Simulation summary

HfSnMoS6, ultrathin sheet by DFT (r2SCAN) (remark: doubtful: the cell and its end members may not have kept one structure) → ΔE_mix vs. isostructural 2D HfSn2S6 and 2D HfMo2S6 33.15 meV per atom